Simulation summary

formula & case & functional & remark & (+1/0) charge transition level above the VBM of 4H-SiC [eV] & (0/-1) charge transition level above the VBM of 4H-SiC [eV] \\
\hline
B on C's site near the interface of SiO2 on 4H-SiC(11-20) & 2.2 Å into the 4H-SiC from interface 1 & HSE06 & one site in one model; a metastable level; includes a wider rearrangement of the stack; this method missed its lab check & 1.24 & 1.00 \\